formula	space group	case	theory	calculated band gap [eV]
hexagonal KMo<sub>3</sub>Se<sub>3</sub>	P6<sub>3</sub>/m	-	HSE06	0.00
tetragonal NaTl<sub>2</sub>VSe<sub>4</sub>	I-42m	start: r²SCAN	GW (G₀W₀@r2SCAN)	2.16